{"formula": "rhombohedral InAlS3", "sg": "R-3", "xc": "SevenNet-0 (machine-learned potential)", "modulus of rigidity (Hill average) [GPa]": 16.45, "Hill Young's modulus EH [GPa]": 45.84, "elastic constant C11 [GPa]": 120.9, "elastic constant C12 [GPa]": 71.22, "elastic constant C13 [GPa]": 43.36, "elastic constant C33 [GPa]": 98.52}
{"formula": "rhombohedral Ru4CuAg3", "sg": "R-3m", "xc": "PET-OMAD-S (machine-learned potential)", "modulus of rigidity (Hill average) [GPa]": 66.48, "Hill Young's modulus EH [GPa]": 180.3, "elastic constant C11 [GPa]": 339.6, "elastic constant C12 [GPa]": 216.2, "elastic constant C13 [GPa]": 118.4, "elastic constant C33 [GPa]": 314.8}
{"formula": "CoNi3Al4", "sg": "Im-3m", "xc": "PET-OMat-S (machine-learned potential)", "modulus of rigidity (Hill average) [GPa]": 68.25, "Hill Young's modulus EH [GPa]": 179.1, "ΔE_mix vs. Pm-3m CoAl and Pm-3m NiAl [meV/atom]": 13.13, "Poisson's ratio (Hill)": 0.312, "speed of sound (longitudinal, polycrystalline) [km/s]": 6.476, "polycrystalline transverse sound velocity [km/s]": 3.384}
{"formula": "hexagonal ordered Mg0.875Zn0.125", "sg": "P-6m2", "xc": "DFT-PBE", "modulus of rigidity (Hill average) [GPa]": 17.41, "Hill Young's modulus EH [GPa]": 45.33, "enthalpy of mixing ΔH_mix with respect to pure P63/mmc magnesium and P63/mmc zinc [meV/atom]": -5.012, "Poisson's ratio (Hill)": 0.301, "speed of sound (longitudinal, polycrystalline) [km/s]": 5.210, "polycrystalline transverse sound velocity [km/s]": 2.778}
{"formula": "tetragonal NaLiSrGeS4", "sg": "I-4", "xc": "DFT (r2SCAN)", "modulus of rigidity (Hill average) [GPa]": 19.03, "Hill Young's modulus EH [GPa]": 49.34, "highest Gamma-point phonon wavenumber of the calculated cell [cm-1]": 398.8, "Poisson's ratio (Hill)": 0.296, "speed of sound (longitudinal, polycrystalline) [km/s]": 4.714, "polycrystalline transverse sound velocity [km/s]": 2.536}
{"formula": "Ba2Se3S", "sg": "P1", "xc": "PET-MAD-S 1.6 (machine-learned potential)", "modulus of rigidity (Hill average) [GPa]": 12.26, "Hill Young's modulus EH [GPa]": 32.69, "highest Gamma-point phonon wavenumber of the calculated cell [cm-1]": 363.8, "ΔE_mix vs. C2/c BaS2 and C2/c BaSe2 [meV/atom]": 11.34, "Poisson's ratio (Hill)": 0.333, "speed of sound (longitudinal, polycrystalline) [km/s]": 3.266}
{"formula": "rhombohedral AlIn2GaO6", "sg": "R3", "xc": "MACE-MPA-0+D3(BJ) (machine-learned potential)", "modulus of rigidity (Hill average) [GPa]": 84.49, "Hill Young's modulus EH [GPa]": 218.2, "elastic constant C11 [GPa]": 333.7, "elastic constant C12 [GPa]": 153.6, "elastic constant C13 [GPa]": 98.10, "elastic constant C33 [GPa]": 238.9}
{"formula": "tetragonal MgCd4S4Te", "sg": "I-4m2", "xc": "DFT-PBE", "modulus of rigidity (Hill average) [GPa]": 16.47, "Hill Young's modulus EH [GPa]": 44.48, "elastic constant C11 [GPa]": 79.14, "elastic constant C12 [GPa]": 29.55, "elastic constant C13 [GPa]": 42.85}
{"formula": "trigonal AuCuSn2", "sg": "P-3m1", "xc": "PET-OMat-S (machine-learned potential)", "modulus of rigidity (Hill average) [GPa]": 27.85, "Hill Young's modulus EH [GPa]": 74.23, "elastic constant C11 [GPa]": 99.89, "elastic constant C12 [GPa]": 56.63, "elastic constant C13 [GPa]": 54.62, "elastic constant C33 [GPa]": 139.6}
{"formula": "Ga2AlAs2Sb", "sg": "Imm2", "xc": "PET-OMAD-S (machine-learned potential)", "modulus of rigidity (Hill average) [GPa]": 32.98, "Hill Young's modulus EH [GPa]": 83.19}
{"formula": "rhombohedral Cd2MgZnSn4O12", "sg": "R3", "xc": "MACE-MPA-0 (machine-learned potential)", "modulus of rigidity (Hill average) [GPa]": 45.93, "Hill Young's modulus EH [GPa]": 123.6, "elastic constant C11 [GPa]": 253.9, "elastic constant C12 [GPa]": 123.8, "elastic constant C13 [GPa]": 77.43, "elastic constant C33 [GPa]": 175.2}
{"formula": "orthorhombic Zn3CdTe2Se2", "sg": "Fmm2", "xc": "PET-MAD-S 1.6 (machine-learned potential)", "modulus of rigidity (Hill average) [GPa]": 22.59, "Hill Young's modulus EH [GPa]": 58.81, "highest Gamma-point phonon wavenumber of the calculated cell [cm-1]": 203.5, "ΔE_mix vs. P-4m2 Cd2TeSe and P-4m2 Zn2TeSe [meV/atom]": 6.866, "Poisson's ratio (Hill)": 0.302, "speed of sound (longitudinal, polycrystalline) [km/s]": 3.789}
{"formula": "monoclinic Al6P3Sb2As", "sg": "C2", "xc": "PET-MAD-S 1.6 (machine-learned potential)", "modulus of rigidity (Hill average) [GPa]": 37.92, "Hill Young's modulus EH [GPa]": 95.35, "highest Gamma-point phonon wavenumber of the calculated cell [cm-1]": 390.9, "ΔE_mix vs. P-4m2 Al2PSb and P-4m2 Al2PAs [meV/atom]": 8.857}
{"formula": "monoclinic W2Cr5", "sg": "C2/m", "xc": "SevenNet-0 (machine-learned potential)", "modulus of rigidity (Hill average) [GPa]": 24.67, "Hill Young's modulus EH [GPa]": 71.35, "Poisson's ratio (Hill)": 0.446, "speed of sound (longitudinal, polycrystalline) [km/s]": 4.709, "polycrystalline transverse sound velocity [km/s]": 1.471, "Debye temperature from elastic constants [K]": 211.8}
{"formula": "rhombohedral ordered W0.5Mo0.5B2", "sg": "R3m", "xc": "MACE-MPA-0 (machine-learned potential)", "modulus of rigidity (Hill average) [GPa]": 203.4, "Hill Young's modulus EH [GPa]": 509.4, "elastic constant C11 [GPa]": 625.9, "elastic constant C12 [GPa]": 159.4, "elastic constant C13 [GPa]": 221.8, "elastic constant C33 [GPa]": 625.0}
{"formula": "orthorhombic La2PtAlSi2", "sg": "Imm2", "xc": "MACE-MPA-0 (machine-learned potential)", "modulus of rigidity (Hill average) [GPa]": 44.48, "Hill Young's modulus EH [GPa]": 112.9}
{"formula": "trigonal GaAlPSb", "sg": "P3m1", "xc": "DFT-PBEsol", "remark": "doubtful", "modulus of rigidity (Hill average) [GPa]": 31.91, "Hill Young's modulus EH [GPa]": 81.79, "elastic constant C11 [GPa]": 102.7, "elastic constant C12 [GPa]": 45.51, "elastic constant C13 [GPa]": 30.89, "elastic constant C33 [GPa]": 143.9}
{"formula": "TaW3GeSi7", "sg": "Cm", "xc": "SevenNet-l3i5 (machine-learned potential)", "modulus of rigidity (Hill average) [GPa]": 92.35, "Hill Young's modulus EH [GPa]": 244.3, "Poisson's ratio (Hill)": 0.323}
{"formula": "trigonal CdHgZnS3", "sg": "P3m1", "xc": "PET-MAD-S 1.6 (machine-learned potential)", "modulus of rigidity (Hill average) [GPa]": 18.04, "Hill Young's modulus EH [GPa]": 49.24, "elastic constant C11 [GPa]": 85.79, "elastic constant C12 [GPa]": 47.18, "elastic constant C13 [GPa]": 43.64, "elastic constant C33 [GPa]": 109.7}
{"formula": "orthorhombic Ta4WC5", "sg": "Immm", "xc": "PET-OMat-S (machine-learned potential)", "modulus of rigidity (Hill average) [GPa]": 172.3, "Hill Young's modulus EH [GPa]": 441.0}
{"formula": "WZ aluminium arsenide", "xc": "GFN1-xTB (tight binding)", "modulus of rigidity (Hill average) [GPa]": 27.53, "Hill Young's modulus EH [GPa]": 72.69, "elastic constant C11 [GPa]": 106.5, "elastic constant C12 [GPa]": 54.29, "elastic constant C13 [GPa]": 37.78, "elastic constant C33 [GPa]": 134.4, "observed": "AlAs (F-43m): shear modulus 42.4 GPa, Young's modulus 116 GPa"}
{"formula": "rhombohedral Bi3Ni3S8", "sg": "R-3m", "xc": "PET-OMat-S (machine-learned potential)", "modulus of rigidity (Hill average) [GPa]": 21.77, "Hill Young's modulus EH [GPa]": 58.73, "elastic constant C11 [GPa]": 90.40, "elastic constant C12 [GPa]": 45.47, "elastic constant C13 [GPa]": 53.29, "elastic constant C33 [GPa]": 100.6}
{"formula": "monoclinic MgZnGe2O6", "sg": "Cm", "xc": "SevenNet-0 (machine-learned potential)", "modulus of rigidity (Hill average) [GPa]": 55.71, "Hill Young's modulus EH [GPa]": 143.2, "highest Gamma-point phonon wavenumber of the calculated cell [cm-1]": 805.9, "ΔE_mix vs. C2/m MgGeO3 and C2/m ZnGeO3 [meV/atom]": 0.139}
{"formula": "orthorhombic ordered AlAs0.75Sb0.25", "sg": "Amm2", "xc": "SevenNet-0 (machine-learned potential)", "modulus of rigidity (Hill average) [GPa]": 26.09, "Hill Young's modulus EH [GPa]": 68.40}